Calculated properties

Q: What does r2SCAN give for Cl diffusion along the coincidence interface of Mo(001) with TiN(001) (surface cell ratio 8:9, misorientation 45°, ε1 = -0.7% and ε2 = -0.7% in TiN) (remark: this method missed its lab check; an idealized interface)?
A: The Em of the substitutional Cl–Mo vacancy pair along [010] is 2.20 eV, the Em of the substitutional Cl–Mo vacancy pair along [-100] is 2.20 eV, the Em(Cl_i) along [010], interstitial or interstitialcy is 2.15 eV and the Em(Cl_i) along [-100], interstitial or interstitialcy is 2.15 eV.